Within PET-MAD (a learned potential, grain ang: 18, relaxed ang: 12), a Σ13(510) copper grain boundary with sulfur substituted at the compressed site and a vacancy at the spacious site is found to have an energy of segregation per defect of -0.359 eV and a volume expansion per unit boundary area of 1.04 Å.

Within PET-MAD (a learned potential), a Σ19(116) Cu grain boundary with C at interstitial sites 1 and 3 is found to have an energy of segregation per defect of -0.0662 eV and a volume expansion per unit boundary area of 0.468 Å.

Within LDA (VASP, on a learned potential's structure), a (20-21) grain boundary in Ru with O in hole 1 and O in hole 3 is found to have an energy of segregation per defect of -1.45 eV and a GB energy of -0.838 J/m².

Within PET-MAD (a learned potential), a (11-21) grain boundary in Ru with S at interstitial site 2 and a vacancy at the expanded site, in a 2-fold supercell is found to have an energy of segregation per defect of -1.68 eV, a GB energy of 0.259 J/m² and a volume expansion per unit boundary area of 0.336 Å.

Within PET-MAD (a learned potential), a Σ11(113) grain boundary in Cu with O in hole 1 and O in hole 2 is found to have an energy of segregation per defect of -0.699 eV, a GB energy of -1.77 J/m² and a volume expansion per unit boundary area of 1.70 Å.